DFT results

* calcite-type InBO3 in R-3c, (10-14) surface: r2SCAN+rVV10 surface energy 1.1 J/m2
* WNiP in Pnma, (111) surface, no spin: DFT (r2SCAN) surface energy 1.4 J/m2
* LaScCu₂ in No. 123, (001) surface: DFT (r2SCAN) surface energy 1.3 J/m2
* Ho₂RhSi₃ in No. 194, (112̄2) surface: DFT (r2SCAN) surface energy 1.5 J/m2
* LaNCl in No. 12, (001) surface: r2SCAN+rVV10 surface energy 0.2 J/m2
* ZnSnCl₆ in No. 149, (202̄1) surface: r2SCAN+rVV10 (remark: perhaps lowered by a distortion) surface energy 0.3 J/m2
* LaThN2 in P4/mmm, (110) surface: DFT (r2SCAN) surface energy 0.9 J/m2
* Ba₂Rh₃In in No. 166, (101̄1) surface, alt. termination: DFT (r2SCAN) surface energy 0.7 J/m2
* La₂IrAg in No. 225, (110) surface: DFT-PBE surface energy 0.6 J/m2
* LiPt in No. 187, (0001) surface, alt. termination: DFT-PBE surface energy 1.4 J/m2
* CaZnSi in No. 187, (101̄1) surface: DFT (r2SCAN) surface energy 1.0 J/m2
* Ca₂Pd₃Ge in No. 166, (0001) surface: DFT (r2SCAN) surface energy 1.0 J/m2
* LaIrZnGeSb in No. 129, (001) surface, alt. termination: DFT (r2SCAN) surface energy 1.0 J/m2
* PtBeSi in Pnma, (110) surface: DFT (r2SCAN) (remark: perhaps lowered by a distortion) surface energy 1.0 J/m2
* Tl₂Ta₂O₇ in No. 227, (110) surface: DFT (r2SCAN) surface energy 0.9 J/m2
* KNi₁₂B₆ in No. 166, (101̄1) surface, spin polarisation off: DFT (r2SCAN) surface energy 1.9 J/m2
* BaNiPoO₆ in No. 149, (0001) surface, spin polarisation off: r2SCAN+rVV10 surface energy 1.0 J/m2
* BaTh₂Si₆ in No. 191, (101̄3) surface: r2SCAN+rVV10 surface energy 0.9 J/m2
* CsRb2BN2 in P63/mmc, (10-10) surface: r2SCAN+rVV10 surface energy 0.3 J/m2
* BaTh₃Ir₄ in No. 59, (001) surface: DFT-PBE surface energy 0.2 J/m2
* ScPS in No. 62, (102) surface: DFT (r2SCAN) surface energy 0.7 J/m2
* MgCu₂ Laves phase, (311) surface: DFT (r2SCAN) surface energy 1.4 J/m2
* AcPt₂Si₂ in No. 12, (313̄) surface: DFT (r2SCAN) surface energy 1.2 J/m2
* CaRh2Ge2 in I4/mmm, (001) surface, another cut: DFT (r2SCAN) surface energy 1.1 J/m2